Simulation summary

With GGA-PBEsol, we obtain for AlB2As3 (R32, No. 155) (remark: doubtful: it includes the strain energy of another functional's geometry) a formation energy of 0.43 eV atom⁻¹. With PW91, we obtain for Li2TiWO6 (R3, No. 146) (remark: without LO-TO splitting) a maximum zone-center phonon frequency (no LO-TO splitting) of 815 cm⁻¹. Calculations on Ti2Nb2VN5 (I4mm, No. 107) (+2% biaxial strain parallel to (100)) with GGA-PBEsol (remark: doubtful) yield a strain-induced change in total energy of 11.54 meV atom⁻¹. Calculations on YGa2AlN4 (Pm, No. 6) (uniaxially strained by -1.6% along [100]) with GGA-PBEsol yield a unit cell dimension a of 5.115 Å, a lattice constant b of 3.315 Å, a cell parameter along the c axis of 5.890 Å, a mass per unit volume of 5.178 g/cm^3, an average distance from each atom to its closest neighbor of 1.938 Å and a shortest N–X distance (X in the first shell) of 1.834 Å.